Au5Cu3 [I4mm] by DFT-r2SCAN (remark: doubtful: two programs disagree under PBEsol) -> mean Au-site bond distance (CN = 12) 2.835 angstrom
AuZr$_{4}$ [C2/m, monoclinic] by DFT-r2SCAN -> mean Au-site bond distance (CN = 12) 3.117 angstrom
Al$_{2}$Au$_{5}$ [C2/c, monoclinic] by DFT-r2SCAN -> mean Au-site bond distance (CN = 12) 2.926 angstrom
Fe3Mn2Pt4Au3 [P2/m] by DFT-PBEsol -> mean Au-site bond distance (CN = 12) 2.735 angstrom